Task: estimate the HSE06 on r2SCAN+rVV10 geometries result for a free-standing Hf₀.₅Zr₀.₅O₂ slab (parent phase: monoclinic P21/c, orientation: (1̄01), cation layers: 6) (layered order with Hf and Zr each on every other plane, no surface passivation) (remark: this method missed its lab check; the k-mesh can miss a band edge).
Answer: ionization energy (IE) from the bulk VBM to the mean vacuum level of the two faces 7.46 eV

Task: estimate the HSE06 on r2SCAN+rVV10 geometries result for a free-standing (110) film of 6 cation layers cut from tetragonal (P42/nmc) HfO2 (indexed on a 3.6 × 3.6 × 5.2 Å cell, with 1 × (O replaced by 2 Cl) on each face per 26 Å² cell) (remark: not checked against measurements; the film left that phase as it relaxed, and what it became depends on the search; the k-mesh can miss a band edge).
Answer: mean IE of the two faces 8.93 eV, electron affinity referenced to the mean vacuum level of the two surfaces 4.49 eV and computed band gap (counting any surface states) 4.4 eV

Task: estimate the HSE06 on r2SCAN+rVV10 geometries result for a free-standing (011) film of 8 cation layers cut from monoclinic (P21/c) ZrO2 (bare) (remark: this method missed its lab check; the k-mesh can miss a band edge).
Answer: ionization energy (IE) from the bulk VBM to the mean vacuum level of the two faces 6.94 eV